Calculated properties

* substitutional N at the O site in amorphous In₂O₃, at an O site with original In–O bond lengths of 2.12, 2.12, 2.18 and 2.25 Å: HISS (remark: a learned potential made the glass; not checked against measurements, and a related check on crystals missed; one site in one model) transition level below conduction band (+1/-1) 1.08 eV, transition level above valence band (+1/-1) 1.92 eV